Simulation summary

the pre-reaction complex of the gas-phase protolysis Nb(NH2)3F2 + NH3 → Nb(NH2)4F + HF (multiplicity: singlet) was studied in ωB97X-D3(BJ), where its Nb-F internuclear distance for the bond broken in going from reactants to products equals 1.94 Å, its Mayer bond order of the Nb–F bond broken in the reaction equals 0.81, its H-N internuclear distance for the bond broken in going from reactants to products equals 1.02 Å, its Mayer bond order of the H–N bond broken in the reaction equals 0.96, its niobium–nitrogen distance for the bond that the reaction forms equals 2.38 Å and its niobium-nitrogen bond order from Mayer analysis for the bond that the reaction forms equals 0.35.

Within ωB97X-D3(BJ), the transition state of the gas-phase protolysis NbF5 + CH3SH → Nb(CH3S)F4 + HF (singlet path) is found to have a breaking Nb–F bond length of 2.17 Å, a MBO of the breaking Nb–F bond of 0.41, a breaking H–S bond length of 1.65 Å, a MBO of the breaking H–S bond of 0.46, a Nb···S separation in the nascent bond of 2.53 Å and a Mayer bond index for the forming Nb-S bond of 0.80.